Computed values

clean Cu(111), ordered monolayer of the phosphonic acid C6H2F5O3P (R-PO(OH)2 → RPO3H* + ½ H2, R = pentafluorophenyl)
functional: rev-vdW-DF2
remark: not checked against measurements; a small difference, which magnifies errors
reaction energy ΔE<sub>r</sub> per molecule inserted into the monolayer (from 2.60 to 3.04 molecules/nm², negative if downhill): -3.6 eV
reaction energy ΔE<sub>r</sub> per molecule inserted into the monolayer (from 3.04 to 3.64 molecules/nm², negative if downhill): -2.0 eV